transition-state theory on rev-vdW-DF2//r2SCAN+rVV10 gives the reaction O-H* + MoCl5 → O-MoCl4* + HCl at a full inhibitor layer of pyrrole (bound by pyrrole + OH* → C4H4N* + H2O; 2.7 per nm²) on amorphous Al2O3 with 7.2 OH per nm² (1.11 nm² cell, gas at 10 Pa) (remark: not checked against measurements; from a constrained structure, not a true saddle; one patch of a glass that a learned potential made; the slab has a lower form; the true top may be higher; with estimated vibrations) an Arrhenius parameter Ea for the rate constant from the adsorbed state at 400 °C of 0.40 eV, a lg(k/s⁻¹) for the reaction starting from the adsorbed state, 400 °C of 10.2 and a log10 of the probability of reaction per gas-surface collision at 400 °C of -0.7.

r2SCAN meta-GGA predicts that interstitial O in amorphous In-Ga-Zn oxide (In:Ga:Zn = 3:1:1) (charge 0, as a peroxide ion, with O bonded to Ga at 1.95 Å, Zn at 2.14 Å, In at 2.30 Å, and O bonded to Zn at 2.09 Å, In at 2.26 Å, In at 2.43 Å) (remark: a learned potential made the glass) has a d_O–O of 1.470 Å, a maximum harmonic wavenumber ν̃_max of the defect atoms, host held fixed of 875 cm-1 and a mean Bader atomic charge QB of the specified O atoms of -0.72 e.

r2SCAN meta-GGA predicts that wurtzite AlN alloyed with Zn and Si at 16.7% and 16.7% of the cation sites, respectively (cell and ions relaxed to zero stress, single Al32Zn8Si8N48 SQS cell) (remark: not checked against measurements) has an a-axis lattice constant of 3.103 Å and a lattice constant c of 5.005 Å.

DFT (PBEsol) predicts that tetragonal (P42/nmc) Hf0.5Zr0.5O2 doped with 3.12 at.% Ge (cation basis) (cell and ions relaxed to zero stress, single Zr16Hf15GeO64 SQS cell) (remark: the same calculation in r2SCAN+rVV10 missed its lab check) has an energy above the polar orthorhombic phase (Pca2_1) of 22.0 meV per formula unit.

HSE06 ΔSCF on r2SCAN geometries gives a hydroxyl's O at interstitial H (charge -1; with two electrons trapped on metals) in amorphous multicomponent oxide with In, Ga and Zn cations in a mole ratio of 10:1:1 (remark: a learned potential made the glass; most sites may ionize in a larger cell; some sites aren't minima in HSE06; most sites include a lasting rearrangement of the glass; most sites are probably less stable than at charge +1) a dispersion (1 s.d.) of oxygen 1s core-level shifts among 17 sites of 0.50 eV.

r2SCAN+rVV10 predicts that NiCp2 adsorbed on bare Si(100), with buckled dimers (p(2×2)) (coverage 0.85 × 10¹⁴ cm⁻², molecular state) (remark: this method missed its lab check; partly dissociated, with a bond stretched by over 18%) has an adsorption energy, negative when adsorption is favourable of -2.76 eV.

transition-state theory on rev-vdW-DF2//r2SCAN+rVV10 gives the etch step (*O)2Si(OH)2 + SF4(g) → (*O)2SiF(OH) + SF3(OH)(g) (SF4 replacing OH) on α-quartz SiO2(0001) with 9.7 OH per nm², all in geminal Si(OH)2 pairs (in-plane supercell area: 1.44 nm2) (remark: r2SCAN+rVV10 missed its lab check on barriers) a log10 of the rate per empty site in s⁻¹ for gas-phase reactant at 1 Torr crossing the barrier at 25 °C of -12.2, a log10 of the rate per empty site in s⁻¹ for gas-phase reactant at 1 Torr crossing the barrier at 250 °C of -6.9, a log10 of the rate per empty site in s⁻¹ for gas-phase reactant at 1 Torr crossing the barrier at 600 °C of -3.8, a log10 of the first-order rate constant in s⁻¹ for reaction of the adsorbed reactant at 25 °C of -4.6, a log10 of the first-order rate constant in s⁻¹ for reaction of the adsorbed reactant at 250 °C of 2.1 and a log10 of the first-order rate constant in s⁻¹ for reaction of the adsorbed reactant at 600 °C of 5.6.

DD-RSH-CAM predicts that the point defect Hf_Ge in ordered GeSe0.75S0.25 (P-1, #2) (ordered alloy, Wyckoff 2i, site coordination 1 S + 2 Se, d_avg = 2.53 Å) has a r_min(Hf–S), charge state q = +2 of 2.60 Å, a displacement of Hf from the lattice site in charge state +2 of 0.72 Å, a r_min(Hf–S), charge state q = +1 of 2.50 Å, a displacement of Hf from the lattice site in charge state +1 of 0.44 Å, a r_min(Hf–S), charge state q = 0 of 2.45 Å and a displacement of Hf from the lattice site in charge state 0 of 0.67 Å.

r2SCAN+rVV10//rev-vdW-DF2 predicts that CH3Cl adsorbed on NiAl(110) exposing both Al and Ni atoms (remark: the same calculation in rev-vdW-DF2 missed its lab check on binding energies) has a harmonic ΔG_ads at 200 °C, 10 Pa of 0.67 eV, a harmonic ΔG_ads at 300 °C, 10 Pa of 0.87 eV and a harmonic ΔG_ads at 400 °C, 10 Pa of 1.07 eV.

ωB97X-D3(BJ) predicts that the gas-phase reaction NH3 + SiF(OSiH3)3 → HF + Si(NH2)(OSiH3)3 (second reactant: a molecular model of a fluoride; surface modeled: silica) has a first reactant's reacting H–N bond length of 1.01 Å, a Mayer bond order of the reacting H-N bond in the first reactant of 1.00, a reacting Si-F bond distance in reactant 2 of 1.58 Å, a Mayer bond order of the second reactant's reacting silicon–fluorine bond of 1.22 and a Hirshfeld partial charge on Si at the reaction site of the second reactant of 0.63 e.

optB88-vdW//rev-vdW-DF2 predicts that Al(C2H5)F2 adsorbed on Al/Rh-terminated RhAl(110) (remark: the same calculation in rev-vdW-DF2 missed its lab check) has a surface binding energy of the adsorbate, Eb (negative if bound) of -2.03 eV and an E_f (vs. Al(s), CH4(g), HF(g), H2(g)) of -3.58 eV.

PW6B95-D3(BJ)//ωB97X-D3(BJ) predicts that the gas-phase protolysis Al(C2H5)3 + HI → Al(C2H5)2I + C2H6 (remark: the same calculation in ωB97M-V missed its lab check on activation energies) has a H(TS) − H(separated reactants) at 298 K on the singlet (S = 0) surface of -12.7 kJ mol⁻¹.